DFT results

Calculations on an O atom (neighbours Zn at 2.04 Å (which has 5 O), Zn at 2.06 Å (4 O), In at 2.07 Å (5 O), In at 2.10 Å (5 O)) in low-density amorphous structure of InGaZnO4 at 5.53 grams per cubic centimetre (defect-free, quenched sample 3, 1 eV broadening, energy scale calibrated to ZnO's measured peak) with r2SCAN with a full core hole (remark: not checked against measurements; a learned potential made the glass) yield an oxygen K-edge photoabsorption cross section at peak 1 of 4 of 0.80 Mb, a σ_peak (O K-edge, 2nd of 4 peaks) of 0.83 Mb, an O K-edge absorption cross section at the 3rd of 4 peaks of 0.90 Mb and a peak absorption cross section σ_peak at the oxygen K edge (4th peak out of 4) of 0.34 Mb.

With ωB97M-V//r2SCAN+rVV10, we obtain for the reaction Ru(dmbd)(CO)3 → Ru(dmbd)(CO)2* + CO (Ru(dmbd)(CO)3 = tricarbonyl(2,3-dimethylbutadiene)ruthenium) on a-Si3N4 with an areal density of 4.3 per nm² for NH2 and 4.3 per nm² for NH (1.16 nm² cell) (remark: r2SCAN+rVV10 missed its lab check on barriers; its edge-sharing tetrahedra may be unusually reactive; one patch of a glass that a learned potential made; the slab has a lower form) an activation barrier from the adsorbed state of 2.08 eV and an apparent activation energy relative to the separated reactants of 1.24 eV.

With RPBE ΔSCF on r2SCAN+rVV10 geometries, we obtain for a C atom (bonded to 3 H and In, and to Ti of the surface) of intact adsorbed InMe3 on bare C54-TiSi2(001) (coverage 0.64 per nm²) (remark: its lab check passed, but had no case like this; the thin slab distorts; the surface is metastable, as it has a lower form; at best metastable, as a reacted form is lower) a C 1s BE (vs. E_F, one-point calibration to experiment) of 283.59 eV.

With ωB97M-V/SMD//B3LYP-D4 with no outer waters, we obtain for the aqueous species RuF3(H2O)3⁻ (octahedral, singlet) a smallest WBI between Ru and a bonded F atom of 0.32, a highest ruthenium–fluorine Wiberg bond order of 0.33, a lowest Ru–OH2 Wiberg bond index of 0.24 and a WBI_max(Ru–OH₂) of 0.25.

Calculations on a surface Zn atom (bonded to 4 O, and to N of the adsorbate; 0.7 Å below the adsorbate-free surface's top heavy atom) beside the adsorbed product of the step O-H* + Sn(NMe2)4 → O-Sn(NMe2)3* + HNMe2 on hydroxylated wurtzite ZnO(0001) (5.6 bridging OH/nm²) (coverage 0.92 per nm²) with r2SCAN on r2SCAN+rVV10 geometries (remark: the slab has an unscreened polarization field; the product may have lower forms) yield a Bader charge on Zn in the ground state of 1.34 e and a Zn Bader charge (core-hole state, incl. hole charge) of 1.88 e.

Calculations on (cyclopentadienyl)tris(dimethylamido)hafnium adsorbed on a full inhibitor layer of butanethiol (bound by BuSH + OH* → C4H9S* + H2O; 3.3 per nm²) on amorphous HfO2 film surface with an areal OH density of 6.7/nm² (1.19 nm² cell) with transition-state theory on optB88-vdW//r2SCAN+rVV10 (remark: not checked against measurements; one patch of a glass that a learned potential made; with estimated vibrations) yield an Arrhenius desorption activation energy of the intact molecule at 250 °C of 0.97 eV, a log10[k_des,mol (s⁻¹)] at 150 °C of 7.5, a log10[k_des,mol (s⁻¹)] at 250 °C of 9.8 and a log10[k_des,mol (s⁻¹)] at 350 °C of 11.2.

Calculations on an Al atom (in AlCl2; bonded to 2 Cl, and to 2 O of the surface) of reacted AlCl3 (split into AlCl2 (on O) and Cl (on Mo)) on Mo(110)-(2×1) with 0.5 ML of O in threefold hollow sites (coverage 0.89 per nm²) with PBEsol ΔSCF on r2SCAN+rVV10 geometries (remark: its lab check passed, but had no case like this; its calibration, in a metal, may not carry over; other products may be lower) yield an Al 2p3/2 BE (vs. E_F, one-point calibration to experiment) of 74.48 eV.

With PBEsol+SOC + Boltzmann transport, we obtain for fcc Ir(111) with a single Cl adatom per supercell (102 Å² surface cell) (remark: the same calculation in r2SCAN missed its lab check) a non-specularity 1 − p of electron scattering (0 if specular) of 0.639, a thickness-normalised excess resistivity Δρ·d for one surface of a thick film of 3.98 μΩ cm nm, a per-defect diffuse scattering cross section of 14.7 Å² and a resistivity-thickness product increment from surface defects, per unit areal density (1 nm⁻²), referenced to the clean surface of 0.92 μΩ cm nm.

Calculations on an O atom (bonded to 3 Ga; 2.83 Å from the defect) (the higher in coupling of 2 such) at an O vacancy holding one H (charge +1; as H on metal; the missing O was bonded to 3 Ga; nearest metals Ga at 1.8 Å, Ga at 2.0 Å, Ga at 2.9 Å, Ga at 3.0 Å and Ga at 3.4 Å) in amorphous Ga2O3 with LAK on r2SCAN geometries (remark: such values missed their lab check; a learned potential made the glass) yield a ¹⁷O quadrupole coupling constant (C_Q) of 4.95 MHz.

With DFT-HSE06, we obtain for V_O containing one H in a-In2O3 (remark: a learned potential made the glass; not checked against measurements) a σ(ΔE) over sites per H for vacancy filling from H2(g), q_empty = 0, q_filled = +1, E_F = E_CBM of 0.32 eV and a σ(ΔE) over sites per H for vacancy filling from H2(g), q_empty = +2, q_filled = +1, E_F = E_CBM of 0.35 eV.

Calculations on the reaction C2H2* → 2 CH* on Al-terminated γ-TiAl(110) with optB88-vdW//rev-vdW-DF2 (remark: the same calculation in rev-vdW-DF2 missed its lab check) yield a forward barrier E_a,fwd, referenced to the adsorbed reactant of 0.29 eV and a transition-state energy referenced to the vapor-phase reactant of -2.31 eV.

With r2SCAN+rVV10, we obtain for the reaction HfI4 → HfI3* + I* at a full inhibitor layer of pyridine (bound by pyridine → C5H4N* + ½ H2; 4.7 per nm²), less one molecule per cell, on W (110), bare (1.48 nm² cell) (remark: not checked against measurements; the inhibitors move aside, over an unknown barrier; the top may be a constrained point on the way into the layer) an apparent activation energy relative to the separated reactants of -1.01 eV and a ΔE_TS = E_TS(with inhibitor) − E_TS(without inhibitor), best site on each surface of 4.18 eV.

Calculations on the reaction S-H* + MoO2Cl2 → S-MoO2Cl* + HCl (first ligand exchange) on zinc-blende ZnS(110), with one H2S for each top Zn, a third of them split into SH and H (1.22 nm² cell) with transition-state theory on HSE06-D3(BJ)//r2SCAN+rVV10 (remark: r2SCAN+rVV10 missed its lab check on barriers; the reference surface relaxed to a lower form) yield a common logarithm of the rate constant in s⁻¹ for the adsorbed reactant to cross the barrier at 400 °C of 7.4.

With HSE06 ΔSCF on r2SCAN+rVV10 geometries, we obtain for an F atom (in CF; bonded to C) of reacted CF2 (split into CF (on Al and O) and F (on Al)) on clean α-Al2O3(0001) slab (coverage 0.73 per nm²) (remark: its lab check passed, but had no case like this; other products may be lower) a BE(F 1s) relative to E_vac of the surface prior to adsorption (single-line experimental calibration) of 692.72 eV.

Calculations on the aqueous cleavage of the Al-O bond of AlF2(H2O)-OAl(OH)2(H2O) (a cluster model of Al2O3) by H2O2 (keeping its O-O bond) (3 further explicit waters, etchant at 1 mol/L, a path on which the metal first binds the new group) with LC-ωPBE-D3(BJ)/SMD//B3LYP-D4 (remark: this method missed its lab check; the metal has fewer neighbors than in many solids, so may react far more easily than its film; the metal may hold too few waters; ωB97M-V's barriers on metals are below measured ones; forms with a further bridge, which can be much lower, were left out) yield an effective activation Gibbs energy at 25 °C (maximum rise above the lowest preceding minimum, reactants included) of 52.0 kJ/mol and a log10 of the reaction rate per bond in 1/s from the Eyring equation at 25 °C with 1 M etchant of 3.7.

With RPBE//rev-vdW-DF2, we obtain for CCHO(a) → HCO(a) + C(a) on the ruthenium (0001) surface (remark: not checked against measurements) a reaction energy relative to isolated adsorbed species, without coadsorbate interactions of 0.01 eV.